DFT results

crystal	symmetry	case	method	remark	initial-state La 3d binding-energy shift from the perfect crystal (mean over 2 atoms 2.0 Å from the defect's centre) [eV]	initial-state La 3d binding-energy shift from the perfect crystal (one atom 2.9 Å from the defect's centre) [eV]	initial-state La 3d binding-energy shift from the perfect crystal (one atom 3.4 Å from the defect's centre) [eV]	initial-state La 3d binding-energy shift from the perfect crystal (one atom 3.5 Å from the defect's centre) [eV]	initial-state La 3d binding-energy shift from the perfect crystal (one atom 3.7 Å from the defect's centre) [eV]	initial-state La 3d binding-energy shift from the perfect crystal (mean over 2 atoms 4.0 Å from the defect's centre) [eV]
hexagonal La2O3	P-3m1	nitrogen–vacancy complex (N_O–V_O), Q = -1 e, one O site with CN = 6, d(O–La) = 2.73 Å, the other with CN = 4, d(O–La) = 2.37–2.45 Å	r2SCAN	such values missed their lab check, which had only other elements	-0.49	-0.17	-0.36	-0.25	-0.32	-0.22